compound, space group, system, theory, remark, result
InGaZnO₄ in the amorphous phase, -, "O atom (bonded to 2 In and 1 Ga; 2.96 Å from the defect) at an O vacancy (charge 0; the missing O was bonded to 2 Ga and 1 Zn; nearest metals Ga at 1.4 Å, Ga at 1.5 Å, Zn at 2.8 Å, In at 2.9 Å and In at 3.4 Å)", r²SCAN, such values missed their lab check; a learned potential made the glass; includes a lasting rearrangement of the glass, quadrupole coupling C_Q of ¹⁷O 5.39 MHz; field-gradient asymmetry η 0.37
"methylated amorphous SiO2 (a model of SiOCH), with 2.8 Si-CH3 and 1.4 OH per nm²", -, "reaction O-H* + CoCp2 → O-Co(C5H5)* + CpH (CoCp2 = bis(cyclopentadienyl)cobalt) at a full inhibitor layer of bis(dimethylamino)dimethylsilane (bound by SiMe2(NMe2)2 + H* → SiC4H12N* + C2H7N; 0.7 per nm²), 1.45 nm² cell, gas at 10 Pa", transition-state theory on rev-vdW-DF2//r2SCAN+rVV10, not checked against measurements; one patch of a glass that a learned potential made; the slab may have a lower form; with estimated vibrations, Arrhenius activation energy of desorption of the gaseous product (250 °C) 1.12 eV; log10 of the rate constant of desorption of the gaseous product in s⁻¹ (250 °C) 8.3
gas-phase ion-pair formation e⁻ + Rh(iPr-amd)(CO)2 → Rh(iPr-amd)(CO)⁻ + CO⁺ + e⁻, -, "iPr-amd: N,N'-diisopropylacetamidinato", r2SCAN-D4//ωB97X-D3(BJ), not checked against measurements, thermochemical threshold energy at 0 K 15.02 eV
SiO₂ on the basal planes of 4H-SiC, -, Si atom (bonded to 1 H at 1.70 Å and 3 C at 1.80 to 1.83 Å; bonded to the added H; 6.1 Å into the 4H-SiC from the interface at the Si face (0001) of 4H-SiC) at interstitial H (charge +1; 4.5 Å into the 4H-SiC from the interface at the Si face (0001) of 4H-SiC) in a stack, r2SCAN ΔSCF on HSE06 geometries, atoms' shifts narrowly missed their lab check; one small model of the interface; the frozen core made Si's shifts 12% too large in test molecules, core-level Si 2p binding-energy shift (relative to the same atom without the defect) 1.08 eV
aqueous-phase ligand substitution step [Pd(H₂O)₄]²⁺ + C₂H₃N₃ ⇄ [Pd(C₂H₃N₃)(H₂O)₃]²⁺ + H₂O, -, "ligand, in any protonation state: 1,2,4-triazole", PBE0-D3(BJ)/SMD//B3LYP-D4 with 12 explicit outer waters, the same calculation in ωB97M-V/SMD missed its lab check; the method's mean absolute error on like measurements is 2.2 log units; a structure keeps a stray imaginary mode, log10 of the binding constant at 25 °C 9.6
gaseous GeH2Cl2, -, name: dichlorogermane, ωB97X-D3(BJ), -, Ge-H distance (center to ligand) 1.524 Å; Ge-Cl distance (center to ligand) 2.135 Å; Cl-Ge-Cl angle 108 degrees; Cl-Ge-H angle 108 degrees; H-Ge-H angle 116 degrees
gaseous GeCl3(OEt)⁻, -, "doublet, anion of: trichloro(ethoxy)germane", ωB97X-D3(BJ), -, shortest Ge-Cl distance (center to ligand) 2.242 Å; longest Ge-Cl distance (center to ligand) 2.383 Å; Ge-O distance 1.793 Å; smallest Cl-Ge-Cl angle 101 degrees; largest Cl-Ge-Cl angle 150 degrees; smallest Cl-Ge-O angle 95 degrees
RuO₄ on the bare p(2×2)-reconstructed Si(100) surface with buckled dimers, -, "coverage 0.85 per nm², reacted: 4 of its O on 1 Si, inserted into a surface bond, and in the surface 1 Si-Si bond opened", r2SCAN+rVV10, -, nonlocal dispersion term of the adsorption energy -0.31 eV
pair of neutral Li and Ge atoms in vacuum, -, "lowest-energy state found, with respect to the isolated atoms", scalar-relativistic LDA, not checked against measurements, interaction energy (1.3 Å apart) 6.087 eV; interaction energy (1.4 Å apart) 4.047 eV; interaction energy (1.5 Å apart) 2.485 eV; interaction energy (1.6 Å apart) 1.068 eV; interaction energy (1.8 Å apart) -0.703 eV; interaction energy (2 Å apart) -1.562 eV
alpha-beryllium oxide, -, "point defect Fᵢ, 1×10²⁰ cm⁻³ of defects in the -1 charge state, neglecting phonon-carrier scattering", HSE06 (partly with r2SCAN force constants) + T-matrix and Boltzmann transport, the same calculation in r2SCAN missed its lab check on dopants that give free carriers; the defect's scattering is probably a little low, mean phonon-defect scattering rate from the force-constant change alone (3 THz) 2.1 ns⁻¹; mean phonon-defect scattering rate from the force-constant change alone (4 THz) 7.5 ns⁻¹; mean phonon-defect scattering rate from the force-constant change alone (6 THz) 53 ns⁻¹; mean phonon-defect scattering rate from the force-constant change alone (8 THz) 180 ns⁻¹; mean phonon-defect scattering rate from the force-constant change alone (12 THz) 180 ns⁻¹; mean phonon-defect scattering rate from the force-constant change alone (16 THz) 190 ns⁻¹
Ba3CrN3, P63/m, r2SCAN structure, r2SCAN + spin-orbit coupling + Boltzmann transport with a constant relaxation time, "the same calculation in r2SCAN missed its lab check on Hall coefficients for a constant mean free path; the structure isn't fully relaxed; a component's sign depends on the scattering that is assumed; so anisotropic that a polycrystal's value can lie far from the mean; numerically unsure, as it hardly conducts in one direction", ordinary weak-field Hall coefficient at 295 K (negative if electron-like) (field along a) 19.4 ×10⁻¹⁰ m³/C; ordinary weak-field Hall coefficient at 295 K (negative if electron-like) (field along c) 521 ×10⁻¹⁰ m³/C; ordinary weak-field Hall coefficient at 295 K (negative if electron-like) (averaged over directions) 187 ×10⁻¹⁰ m³/C
Cu3Au-type TaIr₃, -, r2SCAN-relaxed structure, PBEsol + Boltzmann transport with a constant mean free path, the same calculation in r2SCAN missed its lab check, apparent carrier density from the size of the mean Hall coefficient at 295 K 7.98 ×10²² cm⁻³; Hall mobility at 295 K per nm of mean free path 0.599 cm²/(V s)
clean α-Al₂O₃(0001) slab, -, "Si atom (in C4H12NSi; bonded to 2 C and N, and to O of the surface) of the adsorbed product of the step SiMe2(NMe2)2 → SiMe2(NMe2)* + NMe2*, adsorption density 0.73 nm⁻²", r2SCAN+rVV10, the product may have lower forms, shortest bond length Si-C 1.84 Å; longest bond length Si-C 1.86 Å; bond length Si-N 1.87 Å; bond length Si-O (to the surface) 1.70 Å; height above the adsorbate-free surface's top heavy atom 1.8 Å
amorphous InZnO_x (In/Zn = 1/1), -, "O atom (bonded to 3 In and 1 Zn; to 2 In and 1 Zn without the defect; 3.20 Å from the defect) at interstitial H (charge +1; as a hydroxyl; nearest metals In at 2.5 Å, In at 2.7 Å, In at 2.7 Å, Zn at 2.8 Å and Zn at 2.9 Å)", r²SCAN, "not checked against measurements; a learned potential made the glass; includes a lasting rearrangement of the glass; without the cell's charged background, about 0.2 eV higher per unit of positive charge; with the core hole its sign may differ", initial-state O 1s binding-energy shift (relative to its element's mean in the defect-free film) 0.23 eV; initial-state O 1s binding-energy shift (relative to the same atom without the defect) 0.08 eV
gas-phase reaction SnH2 → Sn + H2, -, -, ωB97M-V, spin-contaminated, magnitude of the transition state's imaginary frequency 2090 cm-1; Sn-H distance in the transition state (breaking bond) 1.875 Å; H-H distance in the transition state (forming bond) 1.085 Å
CHNCH adsorbate on the silicon-terminated (112) face of tetragonal-phase MoSi₂, -, -, optB88-vdW//rev-vdW-DF2, the same calculation in rev-vdW-DF2 missed its lab check; the surface itself rearranges, "formation energy (against CH4(g), NH3(g) and H2(g)) 3.24 eV"